{"formula": "polar Pca2₁ phase of HfO2 with 12.5 cat.% Ce", "case": "ε = -2% (biaxial), (001) film, Hf28Ce4O64 SQS supercell, uniform P reversal, spacer and polar layers trading places", "xc": "r2SCAN+rVV10", "remark": "this method missed its lab check; real films switch at far lower fields", "intrinsic E_c from the steepest slope of the path (forward) [MV/cm]": 15.3, "intrinsic switching field from the maximum slope of the energy path, backward [MV/cm]": 13.7}
{"formula": "Be-substituted polar orthorhombic Hf0.5Zr0.5O2 with Be on 3.12% of cation sites and 1.56% of the O sites vacant to compensate it", "case": "(001) thin film, in-plane biaxial strain 0%, one Zr16Hf15BeO63 quasirandom supercell, homogeneous ferroelectric switching along the Pbcm path in which O²⁻ penetrates the cation planes", "xc": "r2SCAN", "remark": "the same calculation in r2SCAN+rVV10 missed its lab check; real films switch at far lower fields", "intrinsic E_c from the steepest slope of the path (forward) [MV/cm]": 15.6, "intrinsic switching field from the maximum slope of the energy path, backward [MV/cm]": 15.6}
{"formula": "polar orthorhombic (Pca21) HfO2 with Y on 6.25% of the cation sites and H on 3.12% of the anion sites", "case": "zero pressure, single Hf30Y2O62H2 SQS realization, uniform (no nucleation or domain walls) switching via Pbcm with through-plane O displacement past the cations", "xc": "r2SCAN", "remark": "the same calculation in r2SCAN+rVV10 missed its lab check; real films switch at far lower fields", "intrinsic E_c from the steepest slope of the path (forward) [MV/cm]": 17.5, "intrinsic switching field from the maximum slope of the energy path, backward [MV/cm]": 17.6}
{"formula": "lanthanum- and cerium-doped Pca2_1 Hf0.5Zr0.5O2 with the two dopants on 6.25% and 3.12% of the cation sites respectively and 1.56% of the O sites vacant for charge compensation", "case": "zero pressure, single Zr15Hf14La2CeO63 SQS realization, uniform (no nucleation or domain walls) switching via Pbcm with through-plane O displacement past the cations", "xc": "LDA", "remark": "the same calculation in r2SCAN+rVV10 missed its lab check; real films switch at far lower fields", "intrinsic E_c from the steepest slope of the path (forward) [MV/cm]": 16.5, "intrinsic switching field from the maximum slope of the energy path, backward [MV/cm]": 16.4}
{"formula": "Be-substituted polar orthorhombic ZrO2 with Be on 3.12% of cation sites and 1.56% of the O sites vacant to compensate it", "case": "(111) thin film, in-plane biaxial strain 0%, one Zr31BeO63 quasirandom supercell, homogeneous ferroelectric switching along the Pbcm path in which O²⁻ penetrates the cation planes", "xc": "LDA", "remark": "the same calculation in r2SCAN+rVV10 missed its lab check; real films switch at far lower fields", "intrinsic E_c from the steepest slope of the path (forward) [MV/cm]": 24.1, "intrinsic switching field from the maximum slope of the energy path, backward [MV/cm]": 13.9}
{"formula": "polar orthorhombic (Pca21) ZrO2 with Sc on 6.25% of the cation sites and H on 3.12% of the anion sites", "case": "zero pressure, single Zr30Sc2O62H2 SQS realization, uniform (no nucleation or domain walls) switching via Pbcm with through-plane O displacement past the cations", "xc": "LDA", "remark": "the same calculation in r2SCAN+rVV10 missed its lab check; real films switch at far lower fields", "intrinsic E_c from the steepest slope of the path (forward) [MV/cm]": 13.8, "intrinsic switching field from the maximum slope of the energy path, backward [MV/cm]": 13.9}
{"formula": "polar Pca2₁ phase of ZrO2 with 12.5 cat.% Ti", "case": "film orientation (111), biaxial strain 0%, one Zr28Ti4O64 SQS, switching path: uniform, via tetragonal", "xc": "r2SCAN", "remark": "the same calculation in r2SCAN+rVV10 missed its lab check; real films switch at far lower fields", "intrinsic E_c from the steepest slope of the path (forward) [MV/cm]": 11.3, "intrinsic switching field from the maximum slope of the energy path, backward [MV/cm]": 7.8}
{"formula": "substoichiometric polar Pca2_1 ZrO2 with uncompensated oxygen vacancies occupying 3.12% of the O sublattice", "case": "(111) film, 0% biaxial strain, Zr32O62 supercell, uniform polarization reversal via the tetragonal phase", "xc": "PBEsol", "remark": "the same calculation in r2SCAN+rVV10 missed its lab check; real films switch at far lower fields", "intrinsic E_c from the steepest slope of the path (forward) [MV/cm]": 11.4, "intrinsic switching field from the maximum slope of the energy path, backward [MV/cm]": 11.4}